DFT results

Crystal	Space group	Case	Functional	Remark	Result
tetragonal ordered Ga0.5Al0.5Sb	P-4m2	Mo_Al, atomically ordered alloy	HSE06	-	luminescence band width at 300 K for capture of an electron by the defect with charge +1 0.23 eV
initially unpassivated niobium (110) surface with oxygen adsorbed to an areal density of 9.8 atoms/nm²	-	reaction H2O(g) → O(surface) + H2(g), simulation cell with a 0.92 nm² cross-section parallel to the surface	r2SCAN+rVV10	this method missed its lab check	ΔEr averaged over coverage from 0 to this value -2.50 eV
amorphous In-Ga-Zn oxide (In:Ga:Zn = 3:1:2)	-	O atom (neighbours Ga at 1.89 Å (which has 4 O), Zn at 2.06 Å (6 O), Ga at 2.12 Å (5 O), In at 2.14 Å (5 O)), defect-free, quenched sample 6, 1 eV broadening, energy scale calibrated to ZnO's measured peak	LAK with a full core hole on r2SCAN geometries	not checked against measurements; a learned potential made the glass	O K-edge XAS peak cross-section (1st of 3 peaks) 1.03 Mb; O K-edge XANES peak height (absolute cross section, 2nd of 3 peaks) 0.89 Mb; O K-edge XANES peak cross-section (peak 3 of 3) 0.39 Mb
amorphous ternary oxide containing indium and zinc in a mole ratio of 1 to 2	-	Zn atom (bonded to 5 O; to 4 O without the defect; 4.00 Å from the defect) at interstitial H (charge -1; as a hydroxyl; nearest metals Zn at 2.3 Å, Zn at 2.5 Å, In at 2.6 Å, In at 2.6 Å and In at 2.8 Å)	LAK on r2SCAN geometries	such values missed their lab check; a learned potential made the glass; it may ionize in a larger cell; metals trap two of the electrons, and in HSE06 such forms are almost never as stable as charge +1; includes a lasting rearrangement of the glass	C_Q(⁶⁷Zn) -14.6 MHz
perovskite CaTiO3 with 1 Ca replaced by Nd and 1 Ti by Al in a supercell of 8 formula units	-	single quasirandom supercell with P1 symmetry at zero stress, pseudocubic axes a, b, c from shortest to longest	r2SCAN+rVV10	not checked against measurements; the perovskite cell's tilts and polarity may come from its cation order; includes local shifts around the defects	mean Ti polar displacement along the a axis 0.002 Å; mean Ti polar displacement ⟨ub⟩ 0.001 Å; c component of the average Ti polar displacement 0.024 Å
trigonal V2N	P-31m	Si_V	PBEsol on r2SCAN geometries	not checked against measurements	Si impurity formation energy, referenced to bulk Si and bulk V 2.34 eV
amorphous oxide with a metal composition of In:Ga:Zn = 5:1:3	-	O atom (neighbours Ga at 1.88 Å (which has 3 O), In at 2.05 Å (5 O), In at 2.18 Å (6 O); 2.96 Å from the defect) at an O vacancy (charge 0; the missing O was bonded to 1 In, 1 Ga and 1 Zn; nearest metals Ga at 1.4 Å, Zn at 1.6 Å, In at 2.1 Å, Zn at 3.3 Å and Zn at 3.4 Å)	r2SCAN with a full core hole	such values missed their lab check; a learned potential made the glass	O K-edge XAS onset shift vs. the same atom in the defect-free structure -0.46 eV; O K-edge absorption centroid shift relative to the same atom without the defect 0.11 eV
a-SiO2 surface at a coverage of 4.1 OH/nm²	-	band of the Si-O stretch of OH bonded to Si (mixed with the bend of OH bonded to Si; motion of the slab's own bonds; the higher in wavenumber of 2 such; 2 modes per cell) at the reacting site after the step O-H* + Si(nPr)(OMe)3 → O-Si(OMe)3* + C3H8, cell covering 1.5 square nanometres	rev-vdW-DF2	not checked against measurements; one small patch, and a learned potential made the glass; the product may have lower forms	IR band intensity per simulation cell (electric field along the surface normal) 89 km/mol
a-SiO2-coated a-InGaZnO4	-	In atom (bonded to 4 O at 2.12 to 2.16 Å and 1 S at 2.48 Å; bonded to the added S; 0.8 Å into the amorphous InGaZnO4 from the interface) at an O vacancy with added S (charge 0; 1.5 Å into the amorphous InGaZnO4 from the interface) in a stack	r2SCAN ΔSCF on HSE06 geometries	atoms' shifts narrowly missed their lab check; one small model of the interface	ΔEB(In 3d) relative to the same atom in the defect-free system 0.08 eV
(CH3)3CNH2* → CH3C(CH2)(CH3)NH2* + H* on Ir(111) with 2.5 Me-amd per nm²	-	1.61 nm² cell, Me-amd: N,N'-dimethylacetamidinate	harmonic transition-state theory on r2SCAN+rVV10//rev-vdW-DF2	the same calculation in rev-vdW-DF2 missed its lab check on clean surfaces' barriers; any barrier to entering the layer is left out; may be too fast, as any rise to the separated fragments isn't counted	log₁₀ of the reaction probability per gas-surface collision at 300 °C, without blocking by the layer -0.9
SiH2I on Ni-terminated δ-Ni2Si(100) (b < a < c setting) with 5.7 Cl nm⁻² preadsorbed	-	1.05 nm² of surface per periodic cell	RPBE//rev-vdW-DF2	the same calculation in rev-vdW-DF2 missed its lab check on clean surfaces; a pose with a barely broken bond is lower; an adsorbed state may be short-lived	weakening of adsorption relative to the clean surface (positive if weaker) 0.80 eV
zinc-blende GaP	F-43m	Tc on Ga's site, charge 0, atom: Ga with 4 P at 2.36 to 2.38 Å, 3.9 Å from the defect	HSE06 ΔSCF on r2SCAN geometries	such values missed their lab check, which had only other elements; one k-point can split like atoms by about 0.3 eV	Ga 2p core-level shift relative to the perfect crystal -0.09 eV